compound; system; functional; remark; result
α-cristobalite SiO2(101) surface with 4.9 single silanol groups per nm²; band of the antisymmetric C-H stretch of CH3 bonded to O (2 modes per cell) at the reacting site after the step O-H* + Hf(MeCp)2Me(OMe) → O-Hf(MeCp)Me(OMe)* + MeCpH, cell area 1.6 nm²; r2SCAN+rVV10; "such values missed their lab check in r2SCAN+rVV10; the product may have lower forms"; "lowest harmonic normal-mode frequency within the band 3058 cm⁻¹; maximum harmonic wavenumber among the band's modes 3077 cm⁻¹; harmonic frequency (E ⊥ surface) 3058 cm⁻¹; harmonic frequency for in-plane polarization 3076 cm⁻¹"
polar orthorhombic Pca2₁ HfO2 with an O vacancy at the 180° domain wall on (010); with the tetragonal pattern kept and the polar layers in register, at +1% biaxial strain across the polar axis, charge 0, defect at (0.25, 0.75, 0.25) of the non-polar parent's cell, 3-fold O site, one defect per 53 Å² of wall, wall moving with oxygen staying in its cation tetrahedron; r2SCAN on r2SCAN+rVV10 geometries; not checked against measurements; "migration barrier for the domain-wall step through the defect, easier direction 0.157 eV; Ea for the wall step through the defect, harder direction 0.159 eV; ΔE_barrier for the DW to pass the defect, overall, easier direction 0.402 eV; highest overall energy barrier for domain-wall motion past the defect in the harder direction 0.402 eV; activation energy for motion of an equal area of pristine domain wall 0.330 eV"